Calculated properties

Task: estimate the hybrid DFT (HSE06) result for RbMgBi [No. 129] (biaxially strained by -2.25% in the (110) plane, cell otherwise fixed).
Answer: average nearest-neighbor distance 3.215 Å, minimum first-shell distance around Rb 3.686 Å and longest center-to-vertex distance in the Rb coordination polyhedron 3.884 Å

Task: estimate the DFT (r2SCAN) result for MgZn5S3Se3 [No. 156] (at the lattice parameters of CdZn5S3Se3).
Answer: average nearest-neighbor distance 2.402 Å and average Mg-site bond length (4 nearest neighbors) 2.448 Å

Task: estimate the DFT (r2SCAN) result for NaCd2InSe3S [Cm] (on the lattice of NaCd2GaSe3S).
Answer: average nearest-neighbor distance 2.526 Å and average In-site bond length (4 nearest neighbors) 2.525 Å

Q: What does hybrid DFT (HSE06) give for Zn5S2SeTe2 [No. 8] (biaxially strained by +2% in the (001) plane, cell otherwise fixed)?
A: The average nearest-neighbor distance is 2.455 Å, the minimum first-shell distance around Zn is 2.370 Å and the longest center-to-vertex distance in the Zn coordination polyhedron is 2.704 Å.

Q: What does r2SCAN+rVV10 give for TaWSe3Te [No. 156] (biaxially strained by +3% in the (0001) plane, cell otherwise fixed)?
A: The average nearest-neighbor distance is 2.621 Å, the minimum first-shell distance around Se is 2.587 Å and the longest center-to-vertex distance in the Se coordination polyhedron is 2.588 Å.

Q: What does DFT (r2SCAN) give for Ag2InGaSe4 [I-4] (on the lattice of Ag2InGaS4)?
A: The average nearest-neighbor distance is 2.400 Å and the average Se-site bond length (4 nearest neighbors) is 2.469 Å.

Q: What does DFT (r2SCAN) give for magnesium gallium selenide [No. 121] (at the lattice parameters of MgAl2Se4)?
A: The average nearest-neighbor distance is 2.448 Å and the average Ga-site bond length (4 nearest neighbors) is 2.429 Å.

Q: What does DFT (r2SCAN) give for ZrTiSi [No. 139] (biaxially strained by +2.4% in the (001) plane, cell otherwise fixed)?
A: The average nearest-neighbor distance is 2.756 Å, the minimum first-shell distance around Zr is 2.824 Å and the longest center-to-vertex distance in the Zr coordination polyhedron is 2.850 Å.

Q: What does DFT (r2SCAN) give for Ag5Pd [No. 189] (at the lattice parameters of Ag5In)?
A: The average nearest-neighbor distance is 2.906 Å and the average Pd-site bond length (12 nearest neighbors) is 2.930 Å.

Q: What does DFT (r2SCAN) give for Lu2Pb2O7 [No. 227] (at the lattice parameters of Lu2Sn2O7)?
A: The average nearest-neighbor distance is 2.140 Å and the average Pb-site bond length (6 nearest neighbors) is 2.107 Å.

Q: What does DFT (r2SCAN) give for TiMoPd [No. 129] (at the lattice parameters of VMoPd)?
A: The average nearest-neighbor distance is 2.593 Å and the average Ti-site bond length (14 nearest neighbors) is 2.841 Å.

Q: What does DFT (r2SCAN) give for Tl3VSe4 [No. 217] (biaxially strained by +4.5% in the (111) plane, cell otherwise fixed)?
A: The average nearest-neighbor distance is 2.661 Å, the minimum first-shell distance around V is 2.282 Å and the longest center-to-vertex distance in the V coordination polyhedron is 2.292 Å.

Task: estimate the DFT (r2SCAN) result for Mg3Zn2Cu [Cmmm] (on the lattice of Mg3Au2Cu).
Answer: average nearest-neighbor distance 2.764 Å and average Zn-site bond length (14 nearest neighbors) 2.986 Å

Q: What does DFT (r2SCAN) give for Ba4Pt2ZnCuSb4 [No. 44] (-3% [001] uniaxial strain, lateral dimensions fixed)?
A: The average nearest-neighbor distance is 2.874 Å, the minimum first-shell distance around Sb is 2.580 Å and the longest center-to-vertex distance in the Sb coordination polyhedron is 2.682 Å.

Q: What does hybrid DFT (HSE06) give for ordered Sc0.625Ga0.375N [No. 47] (at the lattice parameters of Sc5In3N8)?
A: The average nearest-neighbor distance is 2.183 Å and the average Ga-site bond length (6 nearest neighbors) is 2.264 Å.

Task: estimate the DFT (r2SCAN) result for ordered Ta0.5Nb0.5Mo4 [No. 65] (biaxially strained by +2% in the (001) plane, cell otherwise fixed).
Answer: average nearest-neighbor distance 2.746 Å, minimum first-shell distance around Nb 2.811 Å and longest center-to-vertex distance in the Nb coordination polyhedron 2.846 Å